* amorphous Ga-Zn oxide (Ga:Zn = 1:1), Ga atom (bonded to 4 O; to 5 O without the defect; 2.10 Å from the defect) at an O vacancy (charge +2; the missing O was bonded to 1 Ga and 3 Zn; nearest metals Ga at 2.1 Å, Zn at 2.7 Å, Zn at 2.8 Å, Zn at 2.9 Å and Ga at 3.2 Å): DFT (r2SCAN) (remark: not checked against measurements; a learned potential made the glass; includes a lasting rearrangement of the glass; without the cell's charged background, about 0.2 eV higher per unit of positive charge; with the core hole its sign may differ) initial-state chemical shift of the Ga 1s binding energy from its mean in the defect-free film 0.21 eV, initial-state gallium 1s core-electron binding energy minus that of the same atom without the defect 0.30 eV
* HfO2/SiO2 gate stack on Si0.75Ge0.25(001) biaxially strained to Si, O atom (bonded to 2 Si at 1.62 to 1.63 Å with an angle of 149°; 2.7 Å from the defect's centre; at the Si0.75Ge0.25/SiO2 interface at the channel's lower face) at a Si dangling bond (backed by two Ge and one O) with added CH3 (charge 0; 1.1 Å into the amorphous SiO2 from the Si0.75Ge0.25/SiO2 interface at the channel's lower face) in a stack: r2SCAN ΔSCF on HSE06 geometries (remark: atoms' shifts narrowly missed their lab check; one small model of the interface; the alloy is an ordered stand-in) O 1s chemical shift relative to the same atom in the absence of the defect -0.11 eV
* zinc-blende-type GaN alloyed with Li and Ta at cation fractions of 4.17% and 4.17%, respectively, σ = 0, single SQS configuration, Ga44Li2Ta2N48: r2SCAN+rVV10 (remark: not checked against measurements) cell length a 4.507 Å
* palladium [Fm-3m], F trapped at a vacancy, fluorine uptake from gaseous F2 at a site bordered by 12 Pd, counting the cost of creating the vacancy: r2SCAN+rVV10 on rescaled r2SCAN geometries (remark: not checked against measurements; run without spin, though r2SCAN would give the crystal moments) solution energy without ZPE correction -0.14 eV, ZPE-corrected solution energy (ZPE from r2SCAN) -0.16 eV
* a-In–Ga–Zn–O with cation ratio In:Ga:Zn = 5:1:6, O atom (bonded to 1 In and 2 Zn at 1.91 to 2.12 Å), sample 6, generated by quenching, no defect introduced: HSE06 on r2SCAN geometries (remark: such values missed their lab check; a learned potential made the glass) ¹⁷O NMR quadrupolar coupling parameter C_Q 3.72 MHz
* CH2CNH adsorbed on Al-terminated NiAl(100): rev-vdW-DF2 ZPE change on adsorption 0.1 eV, net atoms-in-molecules (AIM) charge of the adsorbate -1.65 e, Δφ on adsorption at 1.0 nm² per adsorbate -0.25 eV, highest harmonic vibrational frequency of the adsorbate 3286 cm-1
* ZnO (space group P6_3mc) doped with 5.9×10²⁰ cm⁻³ of Sr replacing 1.39% of the Zn atoms, neutral dopants in a periodic supercell, lattice constants fixed at the undoped r2SCAN values, 3m site symmetry: DFT (r2SCAN) (remark: not checked against measurements) mean radius R_1 of the first coordination shell of Sr 2.324 Å, distance from Sr to its closest neighboring atom 2.315 Å, largest distance from Sr to a nearest neighbor 2.350 Å, displacement of the Sr atom from its ideal lattice site 0.04 Å, ⟨d_NN⟩ of the replaced atom in the pure host 1.973 Å
* B2H6 on a Ge(100)-(2×1) slab whose dimers each hold one OH and one H, with all OH on the same side of the row, not dissociated, surface concentration 0.78E14 cm-2: r2SCAN+rVV10 shortest non-bonded adsorbate H to surface H distance 1.83 Å, largest Δd(B-H) on adsorption 0.008 Å
* α-quartz SiO2 [P3221], C on O's site next to interstitial Li, net spin 2 μB at charge +1 and 1 μB at charge 0, in a metastable form at charge +1: HISS (remark: the pair isn't bound at some charges; such values missed their lab check) vertical emission energy for radiative electron capture at charge state +1 4.96 eV, vertical photoionization energy for electron emission from charge state 0 8.02 eV, vertical luminescence energy for valence-band hole capture, initial defect charge 0 0.95 eV, vertical optical ionization energy, hole to the valence band, initial charge state +1 4.02 eV
* layered hexagonal GaN alloyed with Li and Zr (8.33% and 16.7% of the cation sublattice, respectively), flat layers imposed, σ = 0, single SQS configuration, Ga36Zr8Li4N48: DFT (LDA) (remark: not checked against measurements) energy above the wurtzite phase 246.8 meV per formula unit
* pseudomorphic Si0.5Ge0.5 on Si(001), Ge atom (bonded to 1 H at 1.68 Å and 3 Si at 2.36 to 2.38 Å; bonded to the added H; 7.5 Å into the Si0.5Ge0.5 from the other interface) at interstitial H (charge +1; 8.3 Å into the Si0.5Ge0.5 from the interface) in a stack: hybrid DFT (HSE06) (remark: one small model of the interface) germanium partial atomic charge (IAO scheme, ground state) 0.14 e
* interstitial Au in amorphous NbN, initial guess: largest voids, structure relaxed, mean across sites: RPBE on r2SCAN geometries (remark: the same calculation in r2SCAN missed its lab check; a learned potential made the glass; the glass settled further at some sites; single hops understate the barrier to diffusion) minimum migration energy for one hop 2.10 eV, insertion energy at the transition state of the easiest hop, with respect to bulk Au 3.70 eV
* Sn substituting for Cu at the Σ5 (310)[001] symmetric tilt grain boundary in θ-CuAl2, one solute atom per 0.91 nm²: DFT (r2SCAN) (remark: not checked against measurements) Rice-Wang change in work of separation per solute atom, solute at its most stable site on either fracture surface (negative if embrittling) -2.28 eV, W_sep(segregated) − W_sep(clean), solute at the lowest-energy site on either fracture surface -0.40 J/m2, fracture-surface segregation energy, lowest over the sites of both surfaces, relative to substitutional solute in bulk CuAl2 (negative = attractive) -2.63 eV
* titanium disilicide [Cmcm], randomly placed interstitial O atoms, 12.1 per 100 lattice sites, begun on the site that a later DFT search found: LDA on PBEsol geometries g(E_F), electronic density of states per atom at the Fermi level 0.37 states/(eV atom)
* w-Zn0.67Mg0.33O:Ca with Ca at 16.7% of cation sites, σ = 0, single SQS configuration, Zn24Mg16Ca8O48: DFT (r2SCAN) (remark: not checked against measurements) stiffened longitudinal acoustic velocity along c 6.46 km s⁻¹
* ZB gallium arsenide, molybdenum dopant on a gallium site, most favourable atomic arrangement for each defect charge: DFT (r2SCAN) isotropic elastic dipole in charge state -1 with the Fermi level at the VBM (positive for lattice expansion) 1.1 eV